crystal & symmetry & functional & splitting of the top two valence bands [eV] \\
\hline
Rb$_3$MgCd$_2$F$_9$ (rubidium magnesium cadmium fluoride) & P-3m1 & r²SCAN & 0.00 \\
C$_{14}$H$_{13}$N$_3$O$_3$ & Cc & r2SCAN+rVV10 & 0.00 \\
Cs$_2$Hg(CO$_3$)$_2$ & C2/m & r²SCAN & 0.61 \\
Li$_2$Hg$_2$TeO$_6$ & C2/m & r²SCAN & 0.05 \\
TiMnRuSb (titanium manganese ruthenium antimonide) & F-43m & r²SCAN & 0.00 \\
CsBi2Br7 & P-1 & r2SCAN+rVV10 & 0.00 \\
K$_2$Cd$_2$TeO$_6$ & C2/m & r²SCAN & 0.11 \\
K$_4$Cu$_2$SbAs & Amm2 & r2SCAN+rVV10 & 0.24 \\
Y$_3$TiO$_5$(OH)$_3$ & P2$_1$/m & r²SCAN & 0.03 \\
AgP$_2$ (silver phosphide) & P2$_1$/c & r²SCAN & 0.97 \\
Cs$_4$Hg$_3$F$_{10}$ (cesium mercury fluoride) & I4/mmm & r²SCAN & 0.00 \\
CsHgGeSe$_3$ & C2/m & r2SCAN+rVV10 & 0.00 \\
C$_{19}$H$_{12}$BrN$_3$O$_2$ & P-1 & r2SCAN+rVV10 & 0.35 \\
C12H44Cl12In2N6O4 & P-1 & r2SCAN+rVV10 & 0.01 \\
Ba2ThP2N6 & R-3m & r²SCAN & 0.34 \\
Y$_3$WO$_6$(BO$_3$) & P6$_3$ & r²SCAN & 0.00 \\
Rb$_2$PdPoO$_6$ & P-3m1 & r²SCAN & 0.00 \\
C$_{16}$H$_{12}$ClFO$_2$S & P-1 & r2SCAN+rVV10 & 0.04 \\
Ag$_2$GeS$_3$ & Cmc2$_1$ & r²SCAN & 0.15 \\
Li4DySc3Se8 & R-3m & r²SCAN & 0.00 \\
ZnSeF & C2 & r²SCAN & 0.08 \\
SrPb2SnCl8 & Pmmm & r2SCAN+rVV10 & 0.37 \\
RbTl$_2$SmBr$_6$ (rubidium thallium samarium bromide) & R3 & r2SCAN+rVV10 & 0.23 \\
Au$_7$P$_{10}$I & P-31m & r²SCAN & 0.00 \\
Ge$_4$Te$_3$Se & P2/c & r2SCAN+rVV10 & 0.56 \\
CdPaTaO6 & P-31c & r²SCAN & 0.00 \\
C9H8N2O7S & P-1 & r2SCAN+rVV10 & 0.10 \\
C$_{12}$H$_{14}$Cl$_2$N$_2$O$_2$ & C2/c & r2SCAN+rVV10 & 0.14 \\
Rb$_2$KZnBr$_5$ (rubidium potassium zinc bromide) & I4/mcm & r2SCAN+rVV10 & 0.00 \\
K5CuTeS2 & P4/mmm & r2SCAN+rVV10 & 0.00 \\
WMo$_3$Te$_4$Se$_4$ & P3m1 & r2SCAN+rVV10 & 0.16 \\
bixbyite-type Tm$_2$S$_3$ & - & r²SCAN & 0.00 \\